Task: estimate the r²SCAN result for the Y-Sn compound YSn2 (space group Cmcm).
Answer: electrical resistivity along the a axis at 300 K 22 micro-ohm cm, 300 K resistivity in the b direction 31 micro-ohm cm and resistivity parallel to c at 300 K 15 micro-ohm cm

Task: estimate the PBEsol+SOC result for the Ti-Ni-Ir compound TiNiIr (space group P63/mmc).
Answer: electrical resistivity along the a axis at 300 K 29 micro-ohm cm and resistivity parallel to c at 300 K 20 micro-ohm cm

Q: What does PBEsol+SOC give for the bismuth copper selenide BiCu3Se4 (space group I-42m)?
A: The electrical resistivity along the a axis at 300 K is 85 micro-ohm cm and the resistivity parallel to c at 300 K is 100 micro-ohm cm.

Task: estimate the r²SCAN result for the hafnium zirconium boride HfZr2B6 (space group P6/mmm).
Answer: electrical resistivity along the a axis at 300 K 4.9 micro-ohm cm and resistivity parallel to c at 300 K 5.9 micro-ohm cm

Task: estimate the r²SCAN result for OSi3Ti5 (space group P63/mcm).
Answer: electrical resistivity along the a axis at 300 K 79 micro-ohm cm and resistivity parallel to c at 300 K 29 micro-ohm cm

Q: What does r²SCAN give for CuGa2MnRh2Ti2 (space group P-4m2)?
A: The electrical resistivity along the a axis at 300 K is 23 micro-ohm cm and the resistivity parallel to c at 300 K is 30 micro-ohm cm.

Task: estimate the r²SCAN result for the Cu-Au-Sn compound CuAuSn (space group I4/mmm).
Answer: electrical resistivity along the a axis at 300 K 9.2 micro-ohm cm and resistivity parallel to c at 300 K 16 micro-ohm cm

Task: estimate the r²SCAN result for the scandium rhodium iridium silicide ScRhIrSi2 (space group I-4m2).
Answer: electrical resistivity along the a axis at 300 K 27 micro-ohm cm and resistivity parallel to c at 300 K 13 micro-ohm cm

Task: estimate the r²SCAN result for the zirconium nickel phosphide Zr4NiP (space group P4/mcc).
Answer: electrical resistivity along the a axis at 300 K 100 micro-ohm cm and resistivity parallel to c at 300 K 70 micro-ohm cm

Q: What does PBEsol+SOC give for Hf2S (dihafnium sulfide) (space group P63/mmc)?
A: The electrical resistivity along the a axis at 300 K is 47 micro-ohm cm and the resistivity parallel to c at 300 K is 41 micro-ohm cm.

Task: estimate the r²SCAN result for the Ca-La-Cu compound CaLaCu4 (space group Immm).
Answer: electrical resistivity along the a axis at 300 K 21 micro-ohm cm, 300 K resistivity in the b direction 25 micro-ohm cm and resistivity parallel to c at 300 K 40 micro-ohm cm

Q: What does r²SCAN give for the lanthanum rhodium boride La2Rh5B4 (space group Fmmm)?
A: The electrical resistivity along the a axis at 300 K is 62 micro-ohm cm, the 300 K resistivity in the b direction is 26 micro-ohm cm and the resistivity parallel to c at 300 K is 100 micro-ohm cm.

Task: estimate the r²SCAN result for rhombohedral B13C2.
Answer: electrical resistivity along the a axis at 300 K 66 micro-ohm cm and resistivity parallel to c at 300 K 29 micro-ohm cm

Measurements on Ti2AlC (P63/mmc) find a resistivity of 39 μΩ cm (300 K) and a resistivity of 40 μΩ cm (ceramic).
Q: What does r²SCAN give for Ti2AlC MAX phase (space group P63/mmc)?
A: The electrical resistivity along the a axis at 300 K is 8.4 micro-ohm cm and the resistivity parallel to c at 300 K is 33 micro-ohm cm.

Q: What does r²SCAN give for Cu5Si (pentacopper silicide) (space group P-62m)?
A: The electrical resistivity along the a axis at 300 K is 8.2 micro-ohm cm and the resistivity parallel to c at 300 K is 5.0 micro-ohm cm.

Task: estimate the PBEsol+SOC result for the barium platinum silicide BaPtSi3 (space group I4mm).
Answer: electrical resistivity along the a axis at 300 K 22 micro-ohm cm and resistivity parallel to c at 300 K 34 micro-ohm cm